formula & space group & system & theory & remark & formation energy [eV] \\
\hline
C5Hf4Nb & C2/m, No. 12 & neutral carbon-site vacancy (site 1 of 3), 30-atom cell, μ_i = μ_i(pure element) & hybrid DFT (HSE06) & doubtful: it includes the strain energy of another functional's geometry & 1.26 \\